Computed values

## interstitial C at the interfaces of SiO2 with both polar surfaces of 4H-SiC, 6.1 Å into the 4H-SiC from interface 2, the C face, (000-1), of 4H-SiC against SiO2, bonded to 1 C + 2 Si at charge +2, bonded to 4 Si at charge -2
r²SCAN results
remark: one site in one model; a lower state of another sort isn't counted; the same calculation in HSE06 missed its lab check
+2/+1 trap level above the valence band edge of 4H-SiC: 0.48 eV

## dissociative electron attachment to gas-phase SOBr yielding SO⁻ + Br
CCSD(T)//ωB97X-D3(BJ) results
remark: not checked against measurements
thermochemical threshold at 0 K: 0.63 eV

## otherwise H-terminated Si0.5Ge0.5(001)-(2×1), coherently strained to Si (−2.0% strain), reaction Si2H6(g) → SiH3* + SiH3* (dissociative adsorption) at the two atoms of one dimer (bare Ge and bare Ge), 2.36 nm² slab cell
RPBE//r²SCAN+rVV10 results
remark: r2SCAN+rVV10 missed its lab check on barriers; one random arrangement of the alloy
forward reaction barrier from the adsorbed state: 0.61 eV
transition-state energy relative to the separated reactants: 0.95 eV
barrier for the reverse reaction: 2.12 eV
energetic span of the reaction path (largest rise from any state to a later one): 0.95 eV

## InGaZnO4 (IGZO) in P2/m, V_{In}, Ga and Zn ordered in rows, charge 0, spin 1/2, on the In site with 6 O at a mean 2.19 Å, about C1 symmetry, nucleus: O with 1 O at 1.31 Å, 1 Zn at 2.22 Å and 1 In at 2.39 Å, 1.31 Å from the atom with the most spin
DD-PBE0 on HSE06 geometries results
remark: the state is in doubt; the sign means little, as η is near 1
nuclear quadrupole coupling constant of ¹⁷O: -14.1 MHz